First-principles data

RbTl2I3 in I4/mmm / r2SCAN + SOC / valence-band spin splitting Δ_v: 0.00 meV / α (VB spin splitting): 0.00 eV Å / conduction-band spin splitting: 0.00 meV / linear spin-splitting coefficient of the conduction band: 0.00 eV Å
BaSr4H10 in R-3m / r2SCAN + SOC / valence-band spin splitting Δ_v: 0.00 meV / α (VB spin splitting): 0.00 eV Å / conduction-band spin splitting: 0.00 meV / linear spin-splitting coefficient of the conduction band: 0.00 eV Å
CsKLiI3 in Cmcm / r2SCAN + SOC / valence-band spin splitting Δ_v: 0.00 meV / α (VB spin splitting): 0.00 eV Å / conduction-band spin splitting: 0.00 meV / linear spin-splitting coefficient of the conduction band: 0.00 eV Å
RaSr3Ti4O12 in P4/mmm / r2SCAN + SOC / valence-band spin splitting Δ_v: 0.00 meV / α (VB spin splitting): 0.00 eV Å / conduction-band spin splitting: 0.00 meV / linear spin-splitting coefficient of the conduction band: 0.00 eV Å
Cs2PbBr2F2 in I4/mmm / r2SCAN + SOC / valence-band spin splitting Δ_v: 0.00 meV / α (VB spin splitting): 0.00 eV Å / conduction-band spin splitting: 0.00 meV / linear spin-splitting coefficient of the conduction band: 0.00 eV Å
SrTiV2O8 in P-3m1 / r2SCAN + SOC / valence-band spin splitting Δ_v: 0.00 meV / α (VB spin splitting): 0.00 eV Å / conduction-band spin splitting: 0.00 meV / linear spin-splitting coefficient of the conduction band: 0.00 eV Å
Rb2K3TlBr6 in C2/m / r2SCAN + SOC / valence-band spin splitting Δ_v: 0.00 meV / α (VB spin splitting): 0.00 eV Å / conduction-band spin splitting: 0.00 meV / linear spin-splitting coefficient of the conduction band: 0.00 eV Å
NaTiSbO5 in C2/c / r2SCAN + SOC / valence-band spin splitting Δ_v: 0.00 meV / α (VB spin splitting): 0.00 eV Å / conduction-band spin splitting: 0.00 meV / linear spin-splitting coefficient of the conduction band: 0.00 eV Å